Computed values

formula	symmetry	method	formation energy from the elements [eV atom⁻¹]	experiment
K5UP4	Cmc21, orthorhombic	DFT (PBE)	-0.27	-
KAgPdF6	I-4, tetragonal	DFT (r2SCAN)	-1.85	-
monoclinic Sr3Cr2O8	-	r²SCAN+U	-2.67	-
Mg2NBr	P-3m1, trigonal	DFT (r2SCAN)	-0.94	-
Zr2ZnH2	I4/mmm, tetragonal	DFT (r2SCAN)	-0.48	-
(PH4)(HF2)	Cmme	r²SCAN+D4	-0.85	-
Li2ZrBr4Cl2	Fddd, orthorhombic	DFT (r2SCAN)	-1.82	-
Rb3Mn4F12	P4/mmm, tetragonal	r²SCAN+U	-2.99	-
Na2Tl5Bi	I4/mmm, tetragonal	DFT (r2SCAN)	-0.13	-
MnSnF4	I41md	DFT (r2SCAN)	-2.54	-
caesium telluride	Fm-3m, cubic	optB86b-vdW	-1.08	Cs2Te (Pnma): formation enthalpy = -361.42 kJ/mol (solution calorimetry)
TlIrSe2	R-3m	DFT (r2SCAN)	-0.36	-
Na4PtO4	C2/m, monoclinic	DFT (r2SCAN)	-1.27	-
Ca6WMoO12	R3, rhombohedral	DFT (r2SCAN)	-2.98	-
U4B3C5	Pmm2, orthorhombic	DFT (r2SCAN)	-0.43	-
Ga2Si2O7	C2/m, monoclinic	DFT (r2SCAN)	-2.54	-
Y4Ni4Si7	Cmcm	DFT (r2SCAN)	-0.83	-
S5O8Cl6	C2, monoclinic	r²SCAN+D4	-0.71	-
La3Rh9Ga2Ge4	P-62m, hexagonal	DFT (r2SCAN)	-0.90	-
Y7ScO12	R-3	DFT (r2SCAN)	-3.87	-
YH2BO4	Fdd2	hybrid DFT (HSE06)	-2.39	-
Al2Ti2O7	C2/m	DFT (r2SCAN)	-3.29	-
BaPt2Ge2	P4/nmm	DFT (PBE)	-0.76	-
MnSiP2	I-42d	DFT (PBE)	-0.19	-
NaCuV2O6	R3	DFT (r2SCAN)	-2.18	-
chalcopyrite lithium gallium telluride	I-42d, tetragonal	r²SCAN+rVV10	-0.72	-
UAu2Al	Pnma, orthorhombic	DFT (PBE)	-0.27	-
K2PdSe2	Immm, orthorhombic	r²SCAN+rVV10	-1.05	-
CoFeF7	Imma, orthorhombic	DFT (r2SCAN)	-2.16	-
cesium tetraiodocadmate	C2221, orthorhombic	r²SCAN+rVV10	-1.33	-
Na2RaSb2	I4/mmm, tetragonal	r²SCAN+rVV10	-0.77	-
Tl4Pb3Se3S2	R-3m, rhombohedral	r²SCAN+rVV10	-0.54	-